Simulation summary

With GGA-PBE, we obtain for tetragonal LaCrSb2 [P4/nmm] a density of 6.87 g/cm³, an energy above competing phases of 72 meV/atom, a cohesive energy of 4.02 eV/atom and a states at Fermi level of 0.51 per eV per atom.

With r2SCAN meta-GGA, we obtain for rhombohedral Mn4Si [R-3m] a density of 6.12 g/cm³, a cohesive energy of 3.52 eV/atom and a states at Fermi level of 0.679 per eV per atom.

Calculations on ScFe6Ge6 [P6/mmm] with r2SCAN meta-GGA yield a density of 7.53 g/cm³, an energy above competing phases of -13 meV/atom, a cohesive energy of 4.46 eV/atom and a states at Fermi level of 0.41 per eV per atom.

With r2SCAN meta-GGA, we obtain for hexagonal Ba7BrClF12 [P-6] a density of 5.24 g/cm³, an energy above competing phases of 3 meV/atom and a cohesive energy of 5.30 eV/atom.

With r2SCAN meta-GGA, we obtain for hexagonal Ta5Ga3C [P63/mcm] a density of 13.78 g/cm³, an energy above competing phases of -5 meV/atom, a cohesive energy of 6.64 eV/atom and a states at Fermi level of 0.24 per eV per atom.

Calculations on tetragonal AgBO2 [I-42d] with r2SCAN meta-GGA yield a density of 6.78 g/cm³, an energy above competing phases of 133 meV/atom and a cohesive energy of 5.24 eV/atom.

Calculations on half-Heusler LiInSn [F-43m] with GGA-PBE yield a density of 5.08 g/cm³, an energy above competing phases of -1 meV/atom, a cohesive energy of 2.59 eV/atom and a states at Fermi level of 0.068 per eV per atom.

With r2SCAN meta-GGA, we obtain for ZrMnSb [F-43m] a density of 7.04 g/cm³, an energy above competing phases of 243 meV/atom, a cohesive energy of 4.12 eV/atom and a states at Fermi level of 0.72 per eV per atom.

Calculations on TbMn6GaGe5 [P-6m2] with r2SCAN meta-GGA yield a density of 7.67 g/cm³, an energy above competing phases of 43 meV/atom and a states at Fermi level of 0.55 per eV per atom.

Calculations on trigonal Hf4B2O [P-3m1] with r2SCAN meta-GGA yield a density of 12.70 g/cm³, a cohesive energy of 6.96 eV/atom and a states at Fermi level of 0.424 per eV per atom.

Measurements on CsI3 (Pnma) find a density of 4.47 g/cm³. Calculations on orthorhombic CsI3 [Pnma] with r2SCAN meta-GGA yield a density of 4.27 g/cm³, an energy above competing phases of -16 meV/atom and a cohesive energy of 2.07 eV/atom.

Calculations on monoclinic LiCuGa2Se4 [Pc] with r²SCAN+rVV10 yield a density of 4.92 g/cm³, an energy above competing phases of 10 meV/atom and a cohesive energy of 3.62 eV/atom.

With r2SCAN meta-GGA, we obtain for LaCrSe3 [Pnma] a density of 6.23 g/cm³, an energy above competing phases of -13 meV/atom and a cohesive energy of 4.60 eV/atom.

Calculations on orthorhombic KMgFeF6 [Ima2] with r²SCAN+U yield a density of 2.79 g/cm³ and an energy above competing phases of 22 meV/atom.

With r²SCAN+D4, we obtain for triclinic SbPO2F4 [P-1] a density of 3.57 g/cm³ and an energy above competing phases of 15 meV/atom.

Calculations on orthorhombic TiCrAl [Imma] with r2SCAN meta-GGA yield a density of 4.45 g/cm³, an energy above competing phases of 105 meV/atom, a cohesive energy of 4.11 eV/atom and a states at Fermi level of 0.62 per eV per atom.

With r²SCAN+rVV10, we obtain for SbAsTe3 [P1] a density of 5.93 g/cm³ and a cohesive energy of 2.66 eV/atom.

Experiment gives TlCl (CsCl type (B2), Pm-3m) a density of 7 g/cm³. Experiment gives TlCl (Pm-3m) a cohesive energy of 121.7 kcal/mol. With r²SCAN+rVV10, we obtain for orthorhombic TlCl [Immm] a density of 6.98 g/cm³ and a cohesive energy of 3.03 eV/atom.

Calculations on Hf2Ti3Os [P3112] with r2SCAN meta-GGA yield a density of 10.71 g/cm³, an energy above competing phases of 129 meV/atom, a cohesive energy of 5.98 eV/atom and a states at Fermi level of 1.04 per eV per atom.

Calculations on CsCoCl3 [P63/mmc] with r²SCAN+rVV10 yield a density of 3.79 g/cm³, an energy above competing phases of -32 meV/atom and a cohesive energy of 3.60 eV/atom.

Calculations on orthorhombic ordered U2Zr0.5Ti0.5 [Pmmm] with r2SCAN meta-GGA yield a density of 15.51 g/cm³, an energy above competing phases of 76 meV/atom, a cohesive energy of 5.34 eV/atom and a states at Fermi level of 1.65 per eV per atom.

In the lab, Re7B3 (P63mc) shows a density of 18.63 g/cm³ (hexagonal, theoretical density from lattice). Calculations on hexagonal Re7B3 [P63mc] with r2SCAN meta-GGA yield a density of 18.63 g/cm³, an energy above competing phases of 12 meV/atom, a cohesive energy of 7.38 eV/atom and a states at Fermi level of 0.47 per eV per atom.

Calculations on trigonal Ra3Ni3O8 [P-3m1] with r²SCAN+U yield a density of 7.53 g/cm³ and a states at Fermi level of 0.41 per eV per atom.

When PbSe (Fm-3m) is measured, the density is 8.1 g/cm³ (300 K) and the cohesive energy is 523 kJ/mol (heats of formation). Calculations on tetragonal PbSe [I4/m] with GGA-PBE yield a density of 7.24 g/cm³, an energy above competing phases of 85 meV/atom and a cohesive energy of 3.26 eV/atom.